Calculated properties

We ran vdW-DF-cx on a (0001) slab of hcp Cu (space group P6₃/mmc) (6.3 Å thin film) (remark: doubtful: it includes the strain energy of another functional's geometry) and found that its surface energy is 1.76 J/m2. In the lab, Cu (phase not stated) shows a mean surface energy of 1.72 J/m² (at the melting point).

We ran DFT (PBEsol) on the (100) surface of TiNiGe2 (space group Pmn21) (7.8 Å film) and found that its surface energy is 1.30 J/m2.

When a (010) slab of orthorhombic AlTaO₄ (space group Pbcn) (16.9 Å thin film) is calculated with DFT (r2SCAN), the surface energy is 1.46 J/m2.

We ran DFT (PBE) on a (100) slab of tetragonal YOCl (9.8 Å thin film) and found that its surface energy is 0.71 J/m2.

We ran DFT (LDA) on a (0001) slab of α-Fe₂O₃ (8.8 Å thin film) (remark: doubtful: it includes the strain energy of another functional's geometry) and found that its surface energy is 0.39 J/m2. Measurements on Fe2O3 (R-3c) find a mean surface energy of 1.357 J/m².

When a (11-20) slab of B4 MgO (6.6 Å thin film) is calculated with rigid-ion Morse (force field), the surface energy is 1.28 J/m2. As measured, MgO (Fm-3m) has a surface energy of 1.2 J/m² (experimental).

When the (110) surface of zinc-blende FeN (space group F-43m) (6.0 Å film) is calculated with DFT (PBE), the surface energy is 1.37 J/m2.

When a (0001) slab of hexagonal In (space group P6₃/mmc) (5.5 Å thin film) is calculated with PBEsol+D3(BJ), the surface energy is 0.75 J/m2. As measured, In (I4/mmm) has a mean surface energy of 0.674 J/m² (high temperature, near melting point).

When the (010) surface of RbYCdAs2 (space group Cmc21) (15.0 Å film) is calculated with DFT (PBEsol), the surface energy is 0.93 J/m2.

When a (110) slab of orthorhombic ZrSnS₄ (space group Imma) (10.3 Å thin film) is calculated with DFT (PBEsol), the surface energy is 0.38 J/m2.

When the (10-10) surface of Al5InSb6 (space group P31m) (19.6 Å film) is calculated with MACE-MPA-0 (machine-learned potential), the surface energy is 0.45 J/m2.

When a (010) slab of monoclinic TaW₂Ge₂Si₄ (space group Cm) (9.2 Å thin film) is calculated with MACE-MPA-0 (machine-learned potential), the surface energy is 1.64 J/m2.

We ran DFT (PBEsol) on a (100) slab of tetragonal InGa₂Sb₃ (space group I-4m2) (4.4 Å thin film) and found that its surface energy is 0.43 J/m2.

We ran DFT (r2SCAN) on the (100) surface of PtCu (space group C2/m) (6.6 Å film) and found that its surface energy is 1.96 J/m2.

When the (001) surface of FeB-type MnB (space group Pnma) (8.2 Å film) is calculated with revPBE (remark: doubtful: it includes the strain energy of another functional's geometry), the surface energy is 3.05 J/m2.

When a (110) slab of c-BP (16.0 Å thin film) is calculated with DFT (r2SCAN), the surface energy is 2.10 J/m2.

When a (10-10) slab of NiAs-type NiS (11.8 Å thin film) is calculated with DFT (PBEsol), the surface energy is 0.64 J/m2.

We ran Tersoff (force field) on a (10-10) slab of alpha-GaN (8.3 Å thin film) and found that its surface energy is 1.83 J/m2.

We ran DFT (PBEsol) on a (100) slab of orthorhombic ordered PtGe₀.₅Si₀.₅ (space group Pmma) (4.9 Å thin film) and found that its surface energy is 0.81 J/m2.

We ran MACE-MPA-0 (machine-learned potential) on a (110) slab of pyrite-type PdSe₂ (6.7 Å thin film) and found that its surface energy is 0.49 J/m2.

When the (110) surface of Ru2ZnSi (space group P4/mmm) (8.2 Å film) is calculated with DFT (PBE) (remark: doubtful: it includes the strain energy of another functional's geometry), the surface energy is 1.84 J/m2.

We ran DFT (LDA) on a (010) slab of monoclinic KO₃Cl (space group P2₁/m) (8.4 Å thin film) and found that its surface energy is 0.32 J/m2.

When a (100) slab of monoclinic NaScZn₄N₄ (space group P2/m) (5.8 Å thin film) is calculated with DFT (PBEsol), the surface energy is 0.78 J/m2.

When a (10-10) slab of zincite (ZnO) (14.2 Å thin film) is calculated with PET-OMAD-S (machine-learned potential), the surface energy is 0.99 J/m2.

We ran DFT (PBE) on a (10-10) slab of hexagonal Pt₂B (space group P6₃/mmc) (10.2 Å thin film) (remark: doubtful: the cells may differ in a second way, such as a distortion that only some of them made, so their differences needn't come from the stated change) and found that its surface energy is 1.11 J/m2.

When a (0001) slab of rhombohedral Mg₂Pt₃O₈ (space group R-3m) (9.7 Å thin film) is calculated with DFT (PBEsol), the surface energy is 0.67 J/m2.

When a (11-20) slab of α-Ti (space group P6₃/mmc) (5.8 Å thin film) is calculated with spline MEAM (force field), the surface energy is 1.67 J/m2. Measurements on Ti (P63/mmc) find a mean surface energy of 1.7 J/m².

When a (100) slab of tetragonal CeAgSb₂ (space group P4/nmm) (6.5 Å thin film) is calculated with DFT (PBEsol), the surface energy is 1.11 J/m2.

We ran MACE-MPA-0 (machine-learned potential) on the (11-20) surface of La2AgCuSi2 (space group P-6m2) (6.4 Å film) and found that its surface energy is 1.07 J/m2.

We ran RPBE on a (100) slab of beta-InGaO₃ (12.7 Å thin film) (remark: doubtful: it includes the strain energy of another functional's geometry) and found that its surface energy is 0.22 J/m2.

We ran DFT (PBE) on a (110) slab of cubic Ta₂ReRu (space group Fm-3m) (4.5 Å thin film) and found that its surface energy is 2.47 J/m2.

When a (100) slab of monoclinic MgSiO₃ (space group C2/m) (10.3 Å thin film) is calculated with rigid-ion Morse (force field), the surface energy is 1.23 J/m2.